r²SCAN gives diffusion of interstitial In in hafnon (hafnium silicate) (path: the lowest for long-range travel along one line, charge +1) (remark: a rival form or path lies close; not checked against measurements) a migration volume ΔV$_m$ = ∂E$_m$/∂P of 0.0 Å3, a biaxial strain sensitivity of the activation energy for migration, (001) plane, tension positive of 5 meV/% and a change in migration barrier per unit tensile strain, uniaxial stress along [100] of 2 meV/%.
r²SCAN gives an O atom (neighbours Zn at 1.90 Å (which has 4 O), Zn at 1.95 Å (4 O), In at 2.06 Å (5 O); 2.81 Å from the defect) at an O vacancy holding two H (charge 0; as two H on metals; the missing O was bonded to 4 Zn; nearest metals Zn at 1.9 Å, Zn at 1.9 Å, Zn at 2.3 Å, Zn at 2.4 Å and Zn at 3.1 Å) in amorphous In-Zn oxide (In:Zn = 1:5) (remark: not checked against measurements; a learned potential made the glass; with the core hole its sign may differ) an initial-state O 1s core-level shift (CLS) from the mean O binding energy in the defect-free film of -0.68 eV and an O 1s binding energy shift in the initial-state approximation, relative to the same atom without the defect of -0.64 eV.
rev-vdW-DF2 predicts that the band of the Mo-Cl stretch of Cl bonded to Mo (one mode per cell) at the reacting site after the step O-MoCl4* + H2O → O-MoCl3(OH)* + HCl (earlier: MoCl5 binds at O-H and loses Cl as HCl) on Q³ α-cristobalite SiO$_2$(101) surface (4.9 SiOH nm⁻²) (computational cell 1.6 nm² in area) (remark: not checked against measurements; the product may have lower forms; less sure, as it couples to atoms that were held) has an I$_{IR}$ per cell (E ⊥ surface) of 40 km/mol.
RPBE on rescaled rev-vdW-DF2 geometries gives Nb in place of one Cu atom 1.0 Å below the Al-terminated θ-CuAl2(001) surface (remark: the same calculation in rev-vdW-DF2 missed its lab check on pure metals) a Nb-for-Cu substitution energy vs. solid niobium and copper of 0.80 eV.